| crystal | system | theory | remark | ¹⁷O a_iso [MHz] | principal ¹⁷O hyperfine coupling constant of smallest magnitude [MHz] | principal value of A(¹⁷O) with the second-largest magnitude [MHz] | largest-magnitude principal component of the oxygen-17 hyperfine interaction [MHz] |
|---|---|---|---|---|---|---|---|
| amorphous InGaZnO4 generated with a cooling rate of 3 K/ps | O atom (neighbours Ga at 1.92 Å (which has 3 O), In at 2.22 Å (6 O), In at 2.24 Å (5 O), In at 2.24 Å (5 O); 2.85 Å from the defect) at an O vacancy holding one H (charge 0; as H on metal; the missing O was bonded to 3 Ga; nearest metals Ga at 1.7 Å, Ga at 1.9 Å, Ga at 2.2 Å, Ga at 3.0 Å and Zn at 3.4 Å) | LAK on r2SCAN geometries | not checked against measurements; a learned potential made the glass; this form is never the stable one in HSE06 | -37.5 | -28.6 | -28.8 | -55.2 |
| amorphous Ga-Zn oxide (Ga:Zn = 2:1) | O atom (neighbours Ga at 1.84 Å (which has 4 O), Ga at 1.94 Å (4 O), Zn at 2.08 Å (4 O); 2.67 Å from the defect) at an O vacancy holding two H (charge +1; as H2; the missing O was bonded to 2 Ga and 2 Zn; nearest metals Ga at 2.2 Å, Ga at 2.3 Å, Zn at 2.3 Å, Zn at 2.4 Å and Zn at 3.4 Å) | HSE06 on r2SCAN geometries | not checked against measurements; a learned potential made the glass; this form is never the stable one in HSE06 | -70.3 | -62.1 | -62.3 | -86.3 |
| a-InGaO (In:Ga = 1:5) | O atom (neighbours Ga at 1.83 Å (which has 4 O), Ga at 1.87 Å (3 O), Ga at 1.95 Å (5 O); 3.24 Å from the defect) at an O vacancy holding one H (charge 0; as H on metal; the missing O was bonded to 3 Ga; nearest metals Ga at 1.9 Å, Ga at 1.9 Å, Ga at 2.5 Å, Ga at 3.3 Å and Ga at 3.5 Å) | DFT (r2SCAN) | not checked against measurements; a learned potential made the glass; this form is never the stable one in HSE06 | -57.7 | -48.6 | -49.0 | -75.6 |
| a-GaZnO (Ga:Zn = 1:2) | O atom (neighbours Ga at 1.84 Å (which has 4 O), Ga at 1.88 Å (3 O), Ga at 1.92 Å (4 O); 3.19 Å from the defect) at an O vacancy holding one H (charge 0; as H on metal; the missing O was bonded to 1 Ga and 2 Zn; nearest metals Zn at 1.2 Å, Ga at 1.7 Å, Zn at 2.5 Å, Zn at 3.3 Å and Ga at 3.4 Å) | HSE06 on r2SCAN geometries | not checked against measurements; a learned potential made the glass; it may ionize in a larger cell; this form is never the stable one in HSE06 | -33.8 | -25.9 | -26.3 | -49.4 |
| amorphous InGaZnO_x (In/Ga/Zn molar ratio 3/2/1) | O atom (neighbours Ga at 1.94 Å (which has 5 O), Ga at 1.96 Å (4 O), In at 2.20 Å (4 O), In at 2.54 Å (6 O); 2.74 Å from the defect) at an O vacancy with one H 2.8 Å away (charge 0; as H on metal; the missing O was bonded to 1 In, 1 Ga and 2 Zn; the metals nearest to the vacant site are Ga at 2.0 Å, In at 2.0 Å, Zn at 2.2 Å, Zn at 2.5 Å and In at 3.6 Å) | LAK on r2SCAN geometries | not checked against measurements; a learned potential made the glass; it may ionize in a larger cell; this form is never the stable one in HSE06 | -118 | -103 | -103 | -150 |
| amorphous InGaZnO_x (In/Ga/Zn molar ratio 3/1/1) | O atom (neighbours In at 2.12 Å (which has 4 O), In at 2.21 Å (6 O), In at 2.26 Å (5 O), In at 2.27 Å (6 O); 2.71 Å from the defect) at an O vacancy holding one H (charge 0; as H on metal; the missing O was bonded to 3 In; nearest metals In at 2.0 Å, In at 2.1 Å, In at 2.1 Å, Ga at 3.5 Å and In at 3.8 Å) | HSE06 on r2SCAN geometries | not checked against measurements; a learned potential made the glass; it may ionize in a larger cell; this form is never the stable one in HSE06 | -65.6 | -55.6 | -55.9 | -85.3 |
| In2O3 in the amorphous phase | O atom (neighbours In at 2.14 Å (which has 5 O), In at 2.21 Å (6 O), In at 2.37 Å (6 O), In at 2.46 Å (5 O), In at 2.65 Å (4 O); 2.51 Å from the defect) at an O vacancy holding one H (charge 0; as H on metal; the missing O was bonded to 4 In; nearest metals In at 2.4 Å, In at 2.5 Å, In at 2.5 Å, In at 2.5 Å and In at 2.6 Å) | LAK on r2SCAN geometries | not checked against measurements; a learned potential made the glass; it may ionize in a larger cell; this form is never the stable one in HSE06 | -61.7 | -46.4 | -46.5 | -92.2 |
| a-GaZnO (Ga:Zn = 1:5) | O atom (neighbours Ga at 1.82 Å (which has 3 O), Zn at 1.92 Å (4 O), Zn at 1.96 Å (4 O); 3.21 Å from the defect) at an O vacancy holding one H (charge 0; as H on metal; the missing O was bonded to 1 Ga and 2 Zn; nearest metals Zn at 1.6 Å, Ga at 1.9 Å, Zn at 1.9 Å, Zn at 3.1 Å and Zn at 3.5 Å) | LAK on r2SCAN geometries | not checked against measurements; a learned potential made the glass; it may ionize in a larger cell; this form is never the stable one in HSE06 | -50.8 | -38.3 | -38.6 | -75.6 |
| amorphous In-Ga oxide (In:Ga = 1:2) | O atom (neighbours Ga at 1.80 Å (which has 3 O), Ga at 1.89 Å (4 O); 1.94 Å from the defect) at an O vacancy with one H 3.7 Å away (charge 0; as H on metal; the missing O was bonded to 3 Ga; the metals nearest to the vacant site are Ga at 1.8 Å, Ga at 1.9 Å, In at 2.7 Å, Ga at 2.9 Å and Ga at 3.8 Å) | LAK on r2SCAN geometries | not checked against measurements; a learned potential made the glass; this form is never the stable one in HSE06 | -97.0 | -86.0 | -88.0 | -118 |
| amorphous InGaZnO_x (In/Ga/Zn molar ratio 2/3/1) | O atom (neighbours Ga at 1.89 Å (which has 4 O), Zn at 1.98 Å (4 O), In at 2.13 Å (4 O), Ga at 2.18 Å (5 O); 3.51 Å from the defect) at an O vacancy holding one H (charge 0; as H on metal; the missing O was bonded to 2 In and 2 Ga; nearest metals Ga at 2.0 Å, In at 2.1 Å, Ga at 2.2 Å, In at 2.2 Å and Zn at 3.4 Å) | DFT (r2SCAN) | not checked against measurements; a learned potential made the glass; it may ionize in a larger cell; this form is never the stable one in HSE06 | -83.0 | -74.0 | -74.0 | -100 |
| a-InGaO (In:Ga = 1:1) | O atom (neighbours Ga at 1.86 Å (which has 3 O), In at 2.13 Å (6 O), In at 2.17 Å (6 O); 2.97 Å from the defect) at an O vacancy holding one H (charge 0; as H on metal; the missing O was bonded to 2 In and 1 Ga; nearest metals Ga at 2.0 Å, In at 2.0 Å, In at 2.1 Å, In at 3.7 Å and Ga at 3.7 Å) | LAK on r2SCAN geometries | not checked against measurements; a learned potential made the glass; it may ionize in a larger cell; this form is never the stable one in HSE06 | -70.6 | -63.1 | -63.1 | -85.6 |
| a-InZnO (In:Zn = 2:1) | O atom (neighbours Zn at 1.92 Å (which has 4 O), In at 2.03 Å (3 O), In at 2.18 Å (5 O); 3.89 Å from the defect) at an O vacancy holding one H (charge 0; as H on metal; the missing O was bonded to 3 In; nearest metals In at 1.8 Å, In at 2.3 Å, In at 2.3 Å, Zn at 3.1 Å and In at 3.5 Å) | HSE06 on r2SCAN geometries | not checked against measurements; a learned potential made the glass; it may ionize in a larger cell; this form is never the stable one in HSE06 | -26.2 | -16.1 | -16.5 | -46.2 |